## 5.8 HBr nm⁻² on initially bare hexagonal La2O3(0001), reaction HBr(g) → HBr(surface, split or whole), 1.20 nm² surface cell
HSE06//r²SCAN+rVV10 results
remark: not checked against measurements; a rebuilt layer, which a real surface needn't reach
mean ΔE_rxn from zero up to this coverage: -1.99 eV
average ΔE of reaction over the coverage range from 3.3 per nm² to the present coverage: -1.58 eV

## initially clean α-Al2O3(0001) surface with 5.1 O atoms per nm² each replaced by 2 Cl, reaction O(surface) + 2 HCl(g) → 2 Cl(surface) + H2O(g), 1.37 nm² surface cell
RPBE//r²SCAN+rVV10 results
remark: not checked against measurements; a rebuilt layer, which a real surface needn't reach
average ΔE of reaction over the coverage range from 2.9 per nm² to the present coverage: 0.55 eV

## diamond(111), with one H on each top C atom, after adsorbing 1.1 O per nm², reaction O(g) → O(surface), 0.88 nm² cell
RPBE//r²SCAN+rVV10 results
remark: r2SCAN+rVV10 missed its lab check on metals
mean ΔE_rxn from zero up to this coverage: -4.10 eV

## HF-adsorbed rutile GeO2(110) (surface density 3.7 HF nm⁻², no preadsorbed species), reaction HF(g) → HF(surface, split or whole), 1.07 nm² surface cell
rev-vdW-DF2//r²SCAN+rVV10 results
remark: not checked against measurements; sensitive to the slab's thickness
mean ΔE_rxn from zero up to this coverage: -1.46 eV
average ΔE of reaction over the coverage range from 2.8 per nm² to the present coverage: -1.14 eV